Calculated properties

1. Na (Im-3m), at 8 GPa: r2SCAN meta-GGA electron-phonon coupling parameter 0.107, electronic mean free path ℓ at 300 K 50.09 nm [experiment: Na (Im-3m) at ambient pressure: electron–phonon coupling constant = 0.16 (empirical, from tunnelling, Tc and specific heat)]
2. AlRu (Pm-3m, No. 221), same cell size and shape as RuSi: r2SCAN meta-GGA electron-phonon coupling parameter 0.353, electronic mean free path ℓ at 300 K 10.64 nm